First-principles data

DFT (PBEsol) gives Nb7W in I4/mmm a 300 K lattice-scattering resistivity in the basal plane of 14.65 micro-ohm cm, a phonon-induced electrical resistivity in the c direction at 300 K of 18.50 micro-ohm cm, a dimensionless electron–phonon coupling λel-ph of 0.964 and an electronic mean free path at T = 300 K of 3.562 nm.
DFT (PBEsol) predicts that TaNb2Si2 in P4/mbm has a 300 K lattice-scattering resistivity in the basal plane of 38.36 micro-ohm cm, a phonon-induced electrical resistivity in the c direction at 300 K of 78.77 micro-ohm cm, a dimensionless electron–phonon coupling λel-ph of 0.734 and an electronic mean free path at T = 300 K of 3.023 nm.